formula	space group	theory	result	experiment
Cd2CoWO6	#14	r²SCAN+U	highest magnetic moment on any atom 2.62 μB; magnetization 0.00 T; magnetic energy difference ΔE = E_other − EFM (lowest-energy other order) -6 meV per magnetic atom	-
Os2MnAl	#225	r2SCAN meta-GGA	formation energy -0.3 eV/atom	-
MnWO4 (manganese(II) tungstate)	#13	r2SCAN meta-GGA	formation energy -2.3 eV/atom	formation enthalpy -1305 kJ/mol (monoclinic, 298 K)
Hg2TiI6	#2	vdW-DF3-opt2	total magnetic moment per atom 0.0 μ_B/atom	-
YTi6Cl16	#164	r²SCAN+rVV10	atomic volume 22 Å^3/atom	-
CsLaF4	#123	r²SCAN+rVV10	formation energy -4.0 eV/atom	-
Al3RhO6	#148	HSE06 hybrid DFT	calculated electronic band gap 3.8 eV	-
HfH3 (hafnium trihydride)	#223	r2SCAN meta-GGA	formation energy -0.3 eV/atom	-
Rb2TaBr6Cl	#227	HSE06 hybrid DFT	calculated electronic band gap 3.0 eV	-
CaLaSn	#194	r2SCAN meta-GGA	formation energy -0.7 eV/atom	-
LuCuS2	P21/c	DFT (PBE)	crystal density 6.95 g/cm3; energy above the convex hull of competing phases 46 meV/atom; energy of cohesion 4.75 eV/atom	-
LaRh3CuSi	#187	r2SCAN meta-GGA	total magnetic moment per atom 0.0 μ_B/atom	-